Computed values

At the DFT-r2SCAN level, In4C2SSe [I-4, No. 82] shows a CBM effective mass of 0.08 mₑ.
At the mTASK level, NaYIn2Br6 [R3, No. 146] shows a CBM effective mass of 1.65 mₑ.